According to TASK, CsK3Te2 (P-4m2) has a computed smallest direct gap of 4.521 eV.

At the PET-OMat-S (machine-learned potential) level, Cd3ZnS3Te (P3m1) ((0001) plane strained biaxially by -3%) shows an E(ε) − E(0) of 11.94 meV/atom and an average in-plane normal stress (+ tensile, − compressive) of -2.451 GPa.